crystal & system & functional & bulk modulus [GPa] & experiment \\
\hline
gallium arsenide (GaAs) & under uniaxial strain of -1% in the [110] direction & PBEsol & 72 & unstrained GaAs (F-43m): bulk modulus 75.3 GPa (293 K) \\